rhombohedral Br$_{6}$MnPbTl$_{2}$ in R-3, no. 148; r2SCAN+U+rVV10; ΔE$_{f}$: -1.04 eV/atom
Sc4TiAs5 in I4/m; r²SCAN; ΔE$_{f}$: -1.46 eV/atom
CaIn6Bi2 in C2/m; r2SCAN+rVV10; ΔE$_{f}$: -0.17 eV/atom
monoclinic BBaNO in P2$_{1}$/c, no. 14; r²SCAN; ΔE$_{f}$: -2.12 eV/atom